Computed values

| Formula | Space group | System | measured | Theory | Result |
|---|---|---|---|---|---|
| NbMo₃C₂N₂ | P3m1 | (0001) biaxial strain, ε = +1.2% | - | r²SCAN+D3(BJ) | N(E) within ~0.2 eV of EF 0.277 states/eV per atom; energy difference ΔE with respect to the unstrained lattice 6.503 meV atom⁻¹; direction-averaged in-plane stress σip (positive for tension) 8.199 GPa |
| Pb₂FeNbO₆ | P4/mmm | ε = +1.6% along [001], all other strain components zero | unstrained PbFe0.5Nb0.5O3 (alloy, rhombohedral perovskite, R3): ordered moment = 2.55 μB (polycrystal, for Fe, 4.2 K, neutron diffraction) | DFT (LDA) | N(E) within ~0.2 eV of EF 0.316 states/eV per atom; spin polarisation near the Fermi level -45.18 %; maximum local spin moment 3.043 μ_B |
| NbTiMoN₃ | Amm2 | ε_biax = +1.6% in the (001) plane, all other strains zero | - | DFT (PBEsol) | N(E) within ~0.2 eV of EF 0.115 states/eV per atom; energy difference ΔE with respect to the unstrained lattice 12.75 meV atom⁻¹; direction-averaged in-plane stress σip (positive for tension) 12.96 GPa |
| VMoSeTe3 | - | sheet | - | DFT (PBEsol) | N(E) within ~0.2 eV of EF 0.557 states/eV per atom; spin polarisation near the Fermi level -26.14 %; maximum local spin moment 0.650 μ_B |
| Li₂ScTaCo₄ | R3̄m | - | - | DFT (PBEsol) | N(E) within ~0.2 eV of EF 0.773 states/eV per atom |
| bcc In | - | - | - | AM05+SOC | N(E) within ~0.2 eV of EF 0.463 states/eV per atom; ⟨vF⟩ 15.04 10⁵ m/s |
| rocksalt HgTe | Fm3̄m | - | - | DFT (PBEsol) | N(E) within ~0.2 eV of EF 0.566 states/eV per atom; ⟨vF⟩ 8.680 10⁵ m/s |
| ordered Zr₀.₂₅Ti₀.₇₅Si | Pm | ε_biax = +3.6% in the (001) plane, all other strains zero | - | DFT (PBEsol) | N(E) within ~0.2 eV of EF 0.334 states/eV per atom; energy difference ΔE with respect to the unstrained lattice 41.45 meV atom⁻¹; direction-averaged in-plane stress σip (positive for tension) 11.36 GPa |
| ZrMoCN | P3m1 | - | - | DFT (LDA) | N(E) within ~0.2 eV of EF 0.757 states/eV per atom; ⟨vF⟩ 2.854 10⁵ m/s |
| IrCoNi₂Si₄ | Pm | (001) biaxial strain, ε = +3% | - | WC | N(E) within ~0.2 eV of EF 0.386 states/eV per atom |
| Ir₂Pd | I4/mmm | -4.5% uniaxial strain parallel to [001] | - | RPBE | N(E) within ~0.2 eV of EF 1.217 states/eV per atom |
| CrB-type ZrSi | - | - | - | DFT (r2SCAN) | N(E) within ~0.2 eV of EF 0.261 states/eV per atom |